DFT results

ordered Mg<sub>0.4</sub>Zn<sub>0.6</sub>Pd (Pmmm); PBEsol; formation energy -0.6 eV per atom
LaCu<sub>3</sub>BeSi (P-6m2); PBEsol; formation energy -0.2 eV per atom
Rb2ThF6 (P-62m, #189); r2SCAN+rVV10; formation energy -3.9 eV per atom
CaMg<sub>5</sub>P<sub>4</sub> (P-3m1); HSE06; formation energy -0.9 eV per atom
Cs<sub>2</sub>AgSbI<sub>6</sub> (R-3); r2SCAN+rVV10; formation energy -0.9 eV per atom
ScCo<sub>2</sub>Zn<sub>3</sub> (P6/mmm), spin polarization neglected; r2SCAN; formation energy -0.1 eV per atom
LiAgSb (F-43m); r2SCAN; formation energy -0.2 eV per atom
K<sub>3</sub>Si<sub>3</sub>B<sub>2</sub>O<sub>10</sub>Br (C2); r2SCAN; formation energy -2.7 eV per atom
LiBaCl<sub>3</sub> (Imma); PBE0; formation energy -2.4 eV per atom
GaSbO4 (P-421m); HSE06; formation energy -1.6 eV per atom
Pt2TeBr2 (I-4m2); r2SCAN+D4; formation energy -0.3 eV per atom
B1 YN; r2SCAN+rVV10; formation energy -2.0 eV per atom; vs experimental value: formation enthalpy = -71.5 kcal/mol, or -1.55 eV/atom (fcc, 298 K)
Ti<sub>2</sub>W<sub>4</sub>Tc (R-3m); r2SCAN; formation energy -0.2 eV per atom
KZn4SnAs2 (P-6m2, #187); r2SCAN; formation energy -0.3 eV per atom
Rb<sub>4</sub>Sb<sub>2</sub>O<sub>5</sub> (C2/m); r2SCAN; formation energy -1.6 eV per atom
TlInCl<sub>2</sub> (Fm-3m); r2SCAN+rVV10; formation energy -1.1 eV per atom